Calculated properties

r2SCAN gives CaCu4P2 in P42/mnm, No. 136 a formation energy of -0.5 eV/atom.

r2SCAN predicts that ordered Cd0.25Zn0.75O in P3m1, No. 156 has a formation energy of -1.5 eV/atom.

r2SCAN predicts that MnNi2Al4 in R-3m has a formation energy of -0.5 eV/atom.

r2SCAN+U predicts that BiCrSnO6 in P42nm, No. 102 has a formation energy of -1.7 eV/atom.

r2SCAN gives Ti5As3 in Pnma a formation energy of -1.0 eV/atom.

r2SCAN gives CdP4 in P21/c, No. 14 a formation energy of -0.1 eV/atom.

Experiment gives Ag3AsO4 (P-43n) a formation enthalpy of -634.3 kJ/mol, or -0.8218 eV/atom (298 K). r2SCAN predicts that Ag3AsO4 in C2/c, No. 15 has a formation energy of -0.8 eV/atom.

r2SCAN+rVV10 gives Sr2CaAsN in Imma, No. 74 a formation energy of -1.2 eV/atom.